Calculated properties

With PBEsol, we obtain for a (11-20)-oriented CuPt-ordered In₀.₅Ga₀.₅Sb surface (film 4.5 angstroms in thickness) a computed band gap of 1.02 eV. Experimentally, bulk In0.5Ga0.5Sb (alloy, F-43m) has a band gap of 0.34 eV.

With PBEsol, we obtain for LuNi₂B₂C (lutetium nickel borocarbide) (I4/mmm, No. 139) an a of 3.428 Å, a cell parameter along the c axis of 10.49 Å, a density of 8.782 g/cm3, an average nearest-neighbor distance ⟨d_NN⟩ of 1.834 Å and a minimum distance between any two atoms of 1.489 Å. In experiments on it, a = 3.462 Å (298 K).

With r²SCAN, we obtain for a Si-for-Sb substitution (SiSb) in AsB₂Sb (R3m, No. 160) (sublattice concentration 1/7) (remark: doubtful: it includes the strain energy of another functional's geometry) a ΔE_sub of -0.56 eV.

With PBE+D3(BJ), we obtain for HfSe₅TeZr₂ (Cm, No. 8) (remark: doubtful: the average over energy may be far from the value at the Fermi level itself, and can even change the other way) a mean density of states in a window of roughly ±0.2 eV centred on E_F of 0.145 states/eV per atom.

Calculations on a (100)-oriented TiW₄ surface (C2/m, No. 12) (film 6.5 angstroms in thickness) with PET-OMat-S (machine-learned potential) yield a specific surface energy of 3.36 J/m^2.

With r²SCAN, we obtain for a (001)-oriented Co₂Cu₂Ni surface (Immm, No. 71) (film 18.6 angstroms in thickness) a vacuum work function of 4.16 eV.

With PBEsol, we obtain for a neutral Li vacancy (VLi) (next to 4 Ag and 4 Li) in AgAlLi₂ (F-43m, No. 216) (32-atom simulation cell) a mean density of states in a window of roughly ±0.4 eV centred on E_F of 0.341 states/eV per atom.

Calculations on N₆Nb₄TaV (P-6, No. 174) with SCAN yield an enthalpy of formation of -1.30 eV atom⁻¹.